First-principles data

1. substrate-free TiO2 film (tetragonal rutile, P42/mnm) with (101) orientation and 6 layers of cations, 2×1 cell, 3 O replaced by 2 N, done 1 times on each face per 50 Å²: PBEsol on r²SCAN+rVV10 geometries (remark: not checked against measurements; these methods wrongly put other TiO2 phases below rutile) energy with respect to rutile-structured (P42/mnm) bulk and isolated gas-phase NH3 and H2O at 0 K 514.2 meV per cation